Computed values

When Rb4RuO4 (C2/m) is calculated with r2SCAN, the mean distance from the Ru site to its 4 nearest neighbours is 1.895 Å.